First-principles data

1. CH<sub>2</sub>-bridged OSG (SiCOH) with CH<sub>2</sub> at 25% of the bridging sites (modeled as Si<sub>32</sub>C<sub>16</sub>O<sub>48</sub>H<sub>32</sub>), reaction Si-O + H2O → Si-OH + H-O of one molecule with one Si-O bond, representative scissile bond of 1.63 Å, attacked Si center 4-fold coordinated by O, departing O 2-fold by Si with a bond angle of 144°: r2SCAN+rVV10 (remark: not checked against measurements; the glass is a bond-switching model) energy of the molecule beside the bond before it reacts (relative to the free gas and the empty glass) -0.43 eV
2. neon–potassium neutral-atom pair in isolation, lowest unrestricted SCF solution located: scalar-relativistic r2SCAN net number of unpaired spins (0.125 Å apart) 1, net number of unpaired spins (0.15 Å apart) 1, net number of unpaired spins (0.2 Å apart) 1, net number of unpaired spins (0.25 Å apart) 1, net number of unpaired spins (0.3 Å apart) 1, net number of unpaired spins (0.35 Å apart) 1
3. clean Si(001)-2×1, band of the Si-Si stretch of SiH3 bonded to Si (one mode per cell) at the reacting site after the step Si2H6(g) → Si2H5* + H* (at neighbouring atoms of two dimers in one row (bare Si and bare Ge)), 2.4 nm² cell: rev-vdW-DF2 (remark: not checked against measurements; the product may have lower forms) infrared intensity (per cell, field normal to the surface) 0.9 km/mol
4. zinc blende GaP, Si dopant on a Ga site (SiGa), defects of charge +1 at 1 × 10²⁰ cm⁻³, no scattering by free electrons or holes: HSE06 (partly with r2SCAN force constants) + T-matrix and Boltzmann transport (remark: the same calculation in r2SCAN missed its lab check on dopants that give free carriers) lattice thermal conductivity at 300 K (with only the defect's mass change) 84.8 W/(m K)
5. rock salt MgO, Ba dopant on a Mg site (BaMg): DD-RSH-CAM distance from the Ba atom to its nearest neighbour, O (charge +3) 2.25 Å, displacement of the Ba atom from the lattice site (charge +3) 0.03 Å, distance from the Ba atom to its nearest neighbour, O (charge +2) 2.26 Å, displacement of the Ba atom from the lattice site (charge +2) 0.03 Å, distance from the Ba atom to its nearest neighbour, O (charge +1) 2.26 Å, displacement of the Ba atom from the lattice site (charge +1) 0.03 Å
6. MoO(NH)(OH)Cl<sub>2</sub>_ads → MoO(OH)Cl<sub>2</sub>_ads + NH_ads on Mo<sub>2</sub>N(001) (β phase, Mo/N surface termination): r2SCAN+rVV10//rev-vdW-DF2 (remark: the same calculation in rev-vdW-DF2 missed its lab check; a lower path, on which other bonds change too, may exist; a much lower path may exist) activation barrier from the adsorbed reactant 1.64 eV
7. reaction Cu(dmap)2(g) + 4 [AlH(CH3)2]2(g) → CuAl2(s) + 2 Al(dmap)(CH3)2(g) + 4 Al(CH3)3(g) + 4 H2(g), dmap: 1-dimethylamino-2-propoxide: r2SCAN+rVV10//rev-vdW-DF2 (remark: this method missed its lab check, putting depositions too far uphill) electronic reaction energy -2.40 eV, reaction free energy with each gas at 1 bar (200 °C) -5.82 eV, reaction free energy with each gas at 1 bar (300 °C) -6.47 eV, reaction free energy with each gas at 1 bar (400 °C) -7.14 eV
8. gas-phase reaction Sr(NEt2)2 → SrH(NEt2) + EtN=CHMe: transition-state theory on PBE0-D3(BJ) (remark: not checked against measurements; the saddle lies below the separated products) log10 of the high-pressure rate constant in s⁻¹ (200 °C) 1.7, log10 of the high-pressure rate constant in s⁻¹ (300 °C) 4.1, log10 of the high-pressure rate constant in s⁻¹ (400 °C) 5.4